DFT results

BaGeSi3O9 (P-6c2), CB electrons | r²SCAN with spin–orbit coupling | maximum PF/τ at 300 K: 3.1 ×10¹⁰ W/(m K² s) | maximum PF/τ at 600 K: 8.2 ×10¹⁰ W/(m K² s) | maximum PF/τ at 900 K: 16 ×10¹⁰ W/(m K² s)
Sr2BN2F (Pnma) | r2SCAN meta-GGA (remark: without LO-TO splitting) | top zone-centre optical mode: 1786 cm⁻¹
zinc-blende GaSb (F-43m) | r²SCAN+rVV10 | average self-force constant of Ga: 130 N/m | average self-force constant of Sb: 155 N/m
arsenopyrite-type RuSbS, CB electrons | HSE06 with spin–orbit coupling | maximum PF/τ at 300 K: 17 ×10¹⁰ W/(m K² s) | maximum PF/τ at 600 K: 40 ×10¹⁰ W/(m K² s) | maximum PF/τ at 900 K: 53 ×10¹⁰ W/(m K² s)
Mg3BN3 (P4/mmm) | r2SCAN meta-GGA | isochoric specific heat capacity (298 K): 0.968 kJ/(kg K)
Rb2In2As2O (C2/m), evaluated at temperature T = 300 K | r²SCAN+rVV10 | frequency at 50% cumulative lattice thermal conductivity for 100 nm grains: 43 cm⁻¹ | frequency at 90% cumulative lattice thermal conductivity for 100 nm grains: 114 cm⁻¹
NiAs-type IrSn (P63/mmc), at 600 K | r2SCAN meta-GGA | 100 × F_cubic/F_harmonic at classical thermal displacements: 29 | Γ_4ph as a percentage of Γ_total for heat-carrying phonons: 12 | percentage contribution of tunneling to thermal conductivity: 4
SrGe2B2O8 (Pnma) | HSE06 hybrid DFT | ε_∞: 2.81 | index of refraction: 1.68 | double refraction: 0.016 | R (below E_g): 0.064 | electronic dipole polarizability: 13.8 Å³ per formula unit
CdPtF6 (R-3) | r2SCAN meta-GGA | static dielectric constant: 5.2
MgCdSi2As4 (I-4), at 600 K | r2SCAN meta-GGA | frequency at 50% cumulative lattice thermal conductivity for 100 nm grains: 51 cm⁻¹ | frequency at 90% cumulative lattice thermal conductivity for 100 nm grains: 142 cm⁻¹
In2AlAs3 (I-4m2), p-type carriers | r²SCAN with spin–orbit coupling (remark: The undoped crystal's own electrons and holes change the coefficient by 10 μV/K or more up to 10¹⁸ per cm³ at 900 K, and the second set's often at heavier doping and lower temperature too. Those values hang on the gap, and on giving electrons and holes the same relaxation time. r2SCAN usually makes a gap too narrow. HSE06 gives these bands a gap of 1.03 eV) | maximum PF/τ at 300 K with a Seebeck coefficient of at least 100 μV/K in magnitude: 6.4 ×10¹⁰ W/(m K² s) | maximum PF/τ at 600 K with a Seebeck coefficient of at least 100 μV/K in magnitude: 26 ×10¹⁰ W/(m K² s)
Zr2O(AsO4)2 (Cmce), evaluated at temperature T = 300 K | r2SCAN meta-GGA | frequency ω at which the normalized cumulative κ_L reaches 50%: 73 cm⁻¹ | frequency ω at which the normalized cumulative κ_L reaches 90%: 247 cm⁻¹
alpha-PbO (P4/nmm) | r²SCAN+rVV10 | average self-force constant of Pb: 155 N/m | average self-force constant of O: 124 N/m
CaGe3 (I4/mmm) | r2SCAN meta-GGA | ρ_a(300 K): 43 uOhm cm | resistivity parallel to c at 300 K: 96 uOhm cm
Ti3Sn2O10 (Cmm2) | HSE06 hybrid DFT | ε_∞: 5.04 | index of refraction: 2.25 | double refraction: 0.171 | R (below E_g): 0.147 | electronic dipole polarizability: 22.8 Å³ per formula unit
HfPN3 (C2/c), p-type carriers | HSE06 with spin–orbit coupling | S at carrier concentration 1e+18 cm⁻³ and T = 600 K: 652 μV/K | S at carrier concentration 1e+19 cm⁻³ and T = 600 K: 454 μV/K | S at carrier concentration 1e+20 cm⁻³ and T = 600 K: 261 μV/K | S at carrier concentration 1e+21 cm⁻³ and T = 600 K: 102 μV/K